rhombohedral Co2 Mg1 Sc3 (space group R-3m)
functional: r2SCAN
largest atomic magnetic moment: 1.70 Bohr magnetons
μ_0M_s: 0.00 T
Fermi-level spin polarization magnitude: 0.00 %
energy change from FM to the most stable non-FM ordering: -22 meV per magnetic atom